1. BaAu2Zn2 in I4/mmm: SOGGA density of states within about 0.2 eV of the Fermi level 0.452 states/eV per atom
2. NbRuNiCu in Pmmm: optB88-vdW density of states within about 0.2 eV of the Fermi level 0.341 states/eV per atom, mean Fermi velocity 3.445 10⁵ m/s
3. trigonal Zr3Sc2N4 in No. 164: HSE06 hybrid DFT (remark: doubtful) density of states within about 0.2 eV of the Fermi level 0.283 states/eV per atom
4. tetragonal TiZr2Al in No. 123, keeping the MgZr2Ti lattice: r2SCAN meta-GGA density of states within about 0.2 eV of the Fermi level 1.091 states/eV per atom, mean Fermi velocity 2.643 10⁵ m/s, Drude plasma energy (mean over directions) 3.971 eV, Drude plasma energy (in the basal plane) 4.061 eV, Drude plasma energy (along c) 3.785 eV, resistivity times mean free path, ρλ (mean over directions) 13.44 10⁻¹⁶ Ω m²
5. VNbWC3 in I4mm, +1% uniaxial strain along [100]: HSE06 hybrid DFT density of states within about 0.2 eV of the Fermi level 0.353 states/eV per atom, energy relative to the unstrained cell 1.739 meV/atom, uniaxial stress, positive in tension 5.343 GPa
6. tetragonal CuScY in No. 107: LAK density of states within about 0.2 eV of the Fermi level 0.938 states/eV per atom, mean Fermi velocity 2.520 10⁵ m/s
7. hexagonal Ag3MgB in No. 194: optB86b-vdW density of states within about 0.2 eV of the Fermi level 0.172 states/eV per atom
8. hexagonal dinickel silicide (Ni2Si) in No. 189: DFT (PBEsol) density of states within about 0.2 eV of the Fermi level 0.343 states/eV per atom